DFT results

r²SCAN+rVV10 predicts that polar orthorhombic (Pca21) ZrO2 with La on 6.25% of the cation sites and compensating vacancies on 1.56% of the O sites ((111) film at 0% biaxial strain, one quasi-random Zr30La2O63 cell) has a mean net Bader charge of La of 2.14 e, a mean net Bader charge of Zr of 2.68 e and a mean net Bader charge of O of -1.35 e.
r²SCAN+rVV10 gives La:Hf0.5Zr0.5O2 in the antipolar Pbca phase, 6.25 cation% La, with compensating V_O on 1.56% of O sites (epitaxially strained to the (001) plane of the polar phase at +2% biaxial strain, in its own lowest-energy orientation, single Hf15Zr15La2O63 SQS) a mean net Bader charge of La of 2.14 e, a mean net Bader charge of Hf of 2.73 e, a mean net Bader charge of Zr of 2.68 e and a mean net Bader charge of O of -1.36 e.
r²SCAN+rVV10 gives polar orthorhombic (Pca21) ZrO2 with La on 3.12% of the cation sites and Nb on 3.12% of the cation sites (stress-free, one quasi-random Zr30LaNbO64 cell) a mean net Bader charge of La of 2.15 e, a mean net Bader charge of Zr of 2.69 e, a mean net Bader charge of Nb of 2.87 e and a mean net Bader charge of O of -1.34 e.
r²SCAN+rVV10 gives La,Al-codoped polar orthorhombic (Pca2_1) ZrO2 with La on 3.12% and Al on 3.12% of the cation sites and compensating vacancies on 1.56% of the O sites (fully relaxed, single Zr30LaAlO63 SQS) a mean net Bader charge of La of 2.12 e, a mean net Bader charge of Zr of 2.68 e, a mean net Bader charge of Al of 2.58 e and a mean net Bader charge of O of -1.35 e.
r²SCAN+rVV10 predicts that non-polar orthorhombic (Pbcn) HfO2 with La on 6.25% of the cation sites and W on 3.12% of the cation sites (stress-free, one quasi-random Hf29La2WO64 cell) has a mean net Bader charge of La of 2.17 e, a mean net Bader charge of Hf of 2.73 e, a mean net Bader charge of W of 3.16 e and a mean net Bader charge of O of -1.35 e.
r²SCAN+rVV10 predicts that Pca2₁ Hf0.5Zr0.5O2 with 18.8% La on cation sites, compensated by vacancies on 4.69% of O sites (fully relaxed, single Hf13Zr13La6O61 SQS) (remark: the polar phase is strongly distorted) has a mean net Bader charge of La of 2.15 e, a mean net Bader charge of Hf of 2.72 e, a mean net Bader charge of Zr of 2.66 e and a mean net Bader charge of O of -1.36 e.
r²SCAN+rVV10 gives polar orthorhombic (Pca21) Hf0.5Zr0.5O2 with La on 6.25% of the cation sites and Ta on 6.25% of the cation sites ((001) film at 0% biaxial strain, one quasi-random Hf14Zr14La2Ta2O64 cell) a mean net Bader charge of La of 2.15 e, a mean net Bader charge of Hf of 2.73 e, a mean net Bader charge of Zr of 2.69 e, a mean net Bader charge of Ta of 3.03 e and a mean net Bader charge of O of -1.35 e.
r²SCAN+rVV10 predicts that tetragonal (P42/nmc) Hf0.5Zr0.5O2 with La on 12.5% of the cation sites, Ge on 6.25% of the cation sites and compensating vacancies on 3.12% of the O sites (stress-free, one quasi-random Hf13Zr13La4Ge2O62 cell) (remark: the tetragonal cell is distorted, and is tetragonal only on average; the atoms moved further after the cell was relaxed, which leaves some stress) has a mean net Bader charge of La of 2.16 e, a mean net Bader charge of Hf of 2.72 e, a mean net Bader charge of Zr of 2.68 e, a mean net Bader charge of Ge of 2.49 e and a mean net Bader charge of O of -1.35 e.
r²SCAN+rVV10 predicts that polar Pca2₁ HfO2 with cation-site La and anion-site F fractions of 12.5% and 6.25% respectively (fully relaxed, single Hf28La4O60F4 SQS) has a mean net Bader charge of La of 2.16 e, a mean net Bader charge of Hf of 2.73 e, a mean net Bader charge of O of -1.36 e and a mean net Bader charge of F of -0.81 e.
r²SCAN+rVV10 gives Pca2₁ HfO2 with La on 3.12% and Nb on 3.12% of the cation sites (fully relaxed, single Hf30LaNbO64 SQS) a mean net Bader charge of La of 2.14 e, a mean net Bader charge of Hf of 2.73 e, a mean net Bader charge of Nb of 2.88 e and a mean net Bader charge of O of -1.36 e.
r²SCAN+rVV10 predicts that lanthanum-doped ZrO2, monoclinic P21/c polymorph, 6.25% cation-site substitution, 1.56% of O sites vacant as compensation (fully relaxed, single Zr30La2O63 SQS) has a mean net Bader charge of La of 2.14 e, a mean net Bader charge of Zr of 2.68 e and a mean net Bader charge of O of -1.34 e.
r²SCAN+rVV10 predicts that La,F-codoped t-Hf0.5Zr0.5O2 (P42/nmc) with 3.12% La on the cation sublattice and 1.56% F on the anion sublattice (fully relaxed, single Zr16Hf15LaO63F SQS) has a mean net Bader charge of La of 2.15 e, a mean net Bader charge of Hf of 2.74 e, a mean net Bader charge of Zr of 2.70 e, a mean net Bader charge of O of -1.36 e and a mean net Bader charge of F of -0.81 e.
r²SCAN+rVV10 predicts that polar Pca2₁ Hf0.5Zr0.5O2 with cation-site La and anion-site F fractions of 12.5% and 6.25% respectively (fully relaxed, single Hf14Zr14La4O60F4 SQS) has a mean net Bader charge of La of 2.17 e, a mean net Bader charge of Hf of 2.73 e, a mean net Bader charge of Zr of 2.69 e, a mean net Bader charge of O of -1.35 e and a mean net Bader charge of F of -0.81 e.